DFT results

| Compound | Symmetry | Theory | Average electron effective mass [mₑ] |
|---|---|---|---|
| RhTeCl | C2/m | rVV10 | 0.44 |
| Cs2Rb2OAt2 | I4/mmm | DFT-PBEsol | 0.28 |